compound  symmetry  case  method  remark  result
tetragonal O₅Sc₂Si  #141  -  DFT (r2SCAN)  -  hole effective mass (harmonic mean over directions) 1.737 m_0
monoclinic CaCu₂S₃SeSi  #8  -  r2SCAN+SOC  -  hole effective mass (harmonic mean over directions) 0.734 m_0
SnPbCl2I2  P-1  -  r2SCAN+rVV10  -  hole effective mass (harmonic mean over directions) 1.680 m_0; highest Gamma-point phonon wavenumber of the calculated cell 217.2 cm⁻¹; enthalpy of mixing ΔH_mix from the C2/m end members PbClI and SnClI 0.373 meV per atom
tetragonal LaNbS₄  #88  -  DFT-PBEsol  -  hole effective mass (harmonic mean over directions) 1.003 m_0
rhombohedral PbSeTe₄Zn₄  #160  -  DFT (r2SCAN)  -  hole effective mass (harmonic mean over directions) 0.345 m_0
rhombohedral Ge₃Hf₃N₈  #166  -  mBEEF  -  hole effective mass (harmonic mean over directions) 0.697 m_0; enthalpy of mixing ΔH_mix from the Fd3̄m end members Ge₃N₄ and Hf₃N₄ 173.6 meV per atom
rhombohedral AgCs₃K₂Sb₂  #166  -  r2SCAN+SOC  -  hole effective mass (harmonic mean over directions) 1.103 m_0
rhombohedral Br₂SSr₂  #166  -  vdW-DF-cx  -  hole effective mass (harmonic mean over directions) 0.862 m_0; GH 11.13 GPa; aggregate Young's modulus Y (VRH) 27.83 GPa; elastic constant C11 49.41 GPa; elastic constant C12 12.28 GPa
monoclinic Cl₄HgIn₂Pb  #12  -  DFT (r2SCAN)  -  hole effective mass (harmonic mean over directions) 0.658 m_0
monoclinic Al₂O₇Si₂  #12  -  DFT-PBEsol  -  hole effective mass (harmonic mean over directions) 1.970 m_0; GH 79.70 GPa; aggregate Young's modulus Y (VRH) 211.0 GPa; highest Gamma-point phonon wavenumber of the calculated cell 1216 cm⁻¹; Poisson's ratio νH in the Hill approximation 0.324; longitudinal wave velocity of the polycrystalline aggregate 9.450 km s⁻¹
Ga5P3As2  Imm2  -  MVS  -  hole effective mass (harmonic mean over directions) 0.277 m_0
tetragonal AlNbO₄  #119  started as I-4m2  DFT (r2SCAN)  -  hole effective mass (harmonic mean over directions) 2.818 m_0
Pb3GeSn2S2Se4  Amm2  -  HLE17  -  hole effective mass (harmonic mean over directions) 0.283 m_0
tetragonal AlLiSe₂  #115  -  hybrid DFT (HSE06)  doubtful  hole effective mass (harmonic mean over directions) 0.963 m_0
Zn3Se2Te  I-4m2  -  SCAN  -  hole effective mass (harmonic mean over directions) 0.251 m_0
Cd4SSeTe2  P-42m  -  DFT (r2SCAN)  -  hole effective mass (harmonic mean over directions) 0.231 m_0
cubic H₆IrNaPb  #216  -  DFT (r2SCAN)  doubtful  hole effective mass (harmonic mean over directions) 2.225 m_0
rhombohedral Al₃AsGaSb₃  #160  -  r2SCAN+D4+SOC  -  hole effective mass (harmonic mean over directions) 0.136 m_0
monoclinic Bi₂F₈Hg  #12  -  DFT-PBEsol  -  hole effective mass (harmonic mean over directions) 1.701 m_0; GH 18.40 GPa; aggregate Young's modulus Y (VRH) 47.13 GPa; Poisson's ratio νH in the Hill approximation 0.281; longitudinal wave velocity of the polycrystalline aggregate 2.828 km s⁻¹
tetragonal SeTe₃Zn₄  #121  -  DFT (LDA)  -  hole effective mass (harmonic mean over directions) 0.187 m_0
cubic K₂PRb  #225  -  DFT (LDA)  doubtful  hole effective mass (harmonic mean over directions) 0.971 m_0
hexagonal CaO₃Pd  #182  -  SG4  doubtful  hole effective mass (harmonic mean over directions) 2.965 m_0
trigonal AlCaHSn  #156  -  mTASK  -  hole effective mass (harmonic mean over directions) 0.174 m_0
LiAg2NbSe3S  Cm  -  DFT (r2SCAN)  -  hole effective mass (harmonic mean over directions) 0.759 m_0; highest Gamma-point phonon wavenumber of the calculated cell 424.4 cm⁻¹; enthalpy of mixing ΔH_mix from the P4̄2m end members LiAg₂NbSe₄ and LiAg₂NbS₄ -1.996 meV per atom